First-principles data

At the rSCAN level, Pb_Ga in GaAlO3 (space group R3c) (1 in 8) (remark: doubtful: it includes the strain energy of another functional's geometry) shows a substitutional energy of 4.71 eV.

At the DFT (r2SCAN) level, the (010) facet of ordered Mo0.75W0.25Si2 (space group Immm) (11.8 Å film) shows a work function Φ of 4.59 eV.

At the rev-vdW-DF2 level, a 2D sheet of Tl3As5O9 (space group P31m) (2 layers) shows an energy of cleavage of 1.33 J m⁻².

According to SevenNet-0 (machine-learned potential), a sheet of TiSeS (remark: doubtful: the cell and its end members may not have kept one structure) has an enthalpy of mixing from the two-dimensional end members TiS2 and TiSe2 of the same structure type of -12.32 meV/atom.

At the optB88-vdW level, As_S (next to 3 Ta) in ordered Ta0.5Nb0.5S2 (space group P-6m2) (1 in 16) shows a density of states within about 0.4 eV of the Fermi energy of 0.622 states/eV per atom.

At the DFT (PBEsol) level, the (10-10) facet of Na2Pt (space group P63/mmc) (8.5 Å film) shows a work function Φ of 2.28 eV.

According to rVV10, Ta substituting for Hf (site 1 of 2) in Hf3ZrS8 (space group P-3m1) (1 in 9) has a substitutional energy of 2.13 eV.

At the DFT (PBEsol) level, the (11-20) facet of ordered Sc0.5Al0.5N (space group R-3m) (6.1 Å film) shows a conduction band minimum below the vacuum level of 2.66 eV.

According to DFT (PBE), the (0001) facet of WPb2 (space group P6222) (5.1 Å film) has a density of states within about 0.2 eV of the Fermi energy of 1.047 states/eV per atom.

At the r2SCAN+rVV10 level, the (101) facet of cobalt distannide (space group I4/mcm) (8.2 Å film) shows a specific surface energy of 1.01 J m⁻².

At the DFT (PBEsol) level, V_O^{0} in copper(II) oxide (space group P42/mmc) (32-atom cell) shows a mean outward NN displacement Δr around the defect of -0.149 Å and a largest host-atom relaxation distance of 0.151 Å.

At the rev-vdW-DF2 level, a 2D sheet of TiPtSe2Te2 (space group Pm) (1 layer) shows a density of states within about 0.2 eV of the Fermi energy of 0.349 states/eV per atom.

According to DFT (PBE), the (11-20) facet of zinc germanium nitride (space group R3m) (9.7 Å film) has an IP of 5.34 eV.

According to DFT (PBE), bismuth incorporated on the iridium sublattice in honeycomb sodium iridate (25% Bi doping) has an a of 5.648 Å, a cell length b of 9.761 Å, a c-axis length of 5.703 Å, a doped-site bond distance d_avg, averaged over the 6 nearest neighbours of 2.272 Å and a change in average atomic volume of 5.101 %.

At the DFT (PBEsol) level, TaRu2Al (space group P4/mmm) shows a formation energy from the elements of -0.65 eV/atom.

At the DFT (PBE) level, rhodium monoboride (space group P63/mmc) (remark: doubtful: it includes the strain energy of another functional's geometry) shows a formation energy from the elements of -0.38 eV/atom.

At the DFT (PBEsol) level, S_i^{0} in BeCdZn2S4 (space group P3m1) (32-atom cell, from the pure elements) shows an energy of formation of 1.40 eV.

At the SCAN level, a sheet of Sn2S3Se (space group Pm) (1 layer) (remark: doubtful) shows an IP of 6.71 eV.

According to DFT (PBEsol), the (11-20) surface of Pb2SnCd2S5 (space group R3m) (8.0 Å film) has an IP of 4.85 eV.

At the DFT (PBEsol) level, the (11-20) facet of ordered Mg0.5Zn0.5O (space group P3m1) (4.9 Å film) (remark: doubtful: it includes the strain energy of another functional's geometry) shows a specific surface energy of 1.42 J m⁻².

At the DFT (PBEsol) level, K2WBr3Cl3 (space group Fmm2) (remark: doubtful) shows a density of states within about 0.4 eV of the Fermi energy of 0.766 states/eV per atom.

According to DFT (PBE), a neutral Zr-on-Cu antisite in Zr2OsCu (space group P4/mmm) (32-atom cell) has a density of states within about 0.4 eV of the Fermi energy of 0.829 states/eV per atom.

According to PBE+D3(BJ), the (0001) facet of stannic oxide (space group P3221) (10.4 Å film) has a calculated energy band gap of 1.78 eV. Experimentally, SnO2 (P42/mnm) has a band gap of 3.5 eV (n-type electrode).

At the DFT (r2SCAN) level, Pb_Al (next to 1 As and 3 Sb) in Al3BiAsSb (space group P3m1) (1 in 12) (remark: doubtful: the moment doesn't fit the electron count, so bands are partly filled on this k-mesh) shows a net spin magnetisation per cell of 0.554 μ_B and a max. atomic spin moment ms of 0.056 μ_B.